crystal  system  functional  remark  core-level C 1s binding-energy shift (relative to C bonded to 2 C in gaseous hexyne) [eV]
am-SiO$_{2}$ with a surface concentration of 4.1 Si-CH$_{3}$ moieties per nm²  C atom (in C6H10; bonded to 2 C, and to C of the surface) of reacted 3-hexyne (turned into C7H13 (with CH3 from the slab, on Si)), coverage 0.69 per nm²  HSE06 ΔSCF on r²SCAN+rVV10 geometries  not checked against measurements; one small patch, and a learned potential made the glass; other products may be lower  -0.32